Calculated properties

formula	case	functional	remark	stable charge state at the VBM of amorphous InGaZn4O7 [e]	stable defect charge for the Fermi level at the bottom of the conduction band of amorphous InGaZn4O7 [e]
interstitial O atom in the vicinity of the a-Al2O3/a-InGaZn4O7 interface	in amorphous InGaZn4O7, 5.7 Å away from interface 1, relaxed coordination 1 × Ga + 2 × Zn in charge state +1 and 3 × Ga in charge state -2	HISS	one site in one model; shallow levels aren't counted; includes a wider rearrangement of the stack; the defect moves or rebonds away from this site; its depth differs with its charge	1	-2